Calculated properties

NiI* + * → Ni* + I* on Al-terminated NiAl(100), with * a surface site; rev-vdW-DF2; Ni-I distance in the transition state (breaking bond) 4.00 Å; magnitude of the transition state's imaginary frequency (rigid slab) 13 cm-1; net Bader charge on the adsorbate in the transition state -2.35 e; zero-point correction to the forward barrier -0.01 eV